First-principles data

- Al₅RuY (No. 123): r²SCAN shear modulus 74.0 GPa, Young's modulus 178 GPa, Poisson ratio 0.21, density 4.26 g/cm³, hydrostatic bulk modulus 101 GPa, universal anisotropy index 0.13
- Pd₅NiMg₆ (No. 65): r²SCAN shear modulus 36.0 GPa, Young's modulus 96.8 GPa, Poisson ratio 0.34, density 6.63 g/cm³, hydrostatic bulk modulus 103 GPa, universal anisotropy index 3.6
- Co₄MnVSi₂ (No. 166): r²SCAN shear modulus 121 GPa, Young's modulus 309 GPa, Poisson ratio 0.28, density 7.46 g/cm³, hydrostatic bulk modulus 232 GPa, universal anisotropy index 0.53
- YLa₃S₄ (No. 65): r²SCAN shear modulus 41.5 GPa, Young's modulus 108 GPa, Poisson ratio 0.29, density 5.39 g/cm³, hydrostatic bulk modulus 87.1 GPa, universal anisotropy index 2.6
- Pd₃SrGe₂ (No. 74): r²SCAN shear modulus 40.1 GPa, Young's modulus 107 GPa, Poisson ratio 0.33, density 8.18 g/cm³, hydrostatic bulk modulus 104 GPa, universal anisotropy index 0.12
- RuV₅ (No. 65): r²SCAN shear modulus 61.3 GPa, Young's modulus 168 GPa, Poisson ratio 0.37, density 7.48 g/cm³, hydrostatic bulk modulus 223 GPa, universal anisotropy index 1.2
- Eu2Mn5Al12 (R-3m): r²SCAN shear modulus 61.1 GPa, Young's modulus 147 GPa, Poisson ratio 0.20, density 4.67 g/cm³, hydrostatic bulk modulus 81.2 GPa, universal anisotropy index 0.02
- YFe2Al10 (Cmcm): r²SCAN shear modulus 75.6 GPa, Young's modulus 182 GPa, Poisson ratio 0.20, density 3.91 g/cm³, hydrostatic bulk modulus 102 GPa, universal anisotropy index 0.10